When WSnLi8O8 in P-1, no. 2 is calculated with MACE-MPA-0 (machine-learned potential) (remark: doubtful: the cell and its end members may not have kept one structure), the mixing energy relative to Li4WO4 and Li4SnO4 in the I4/m structure is -0.482 meV per atom.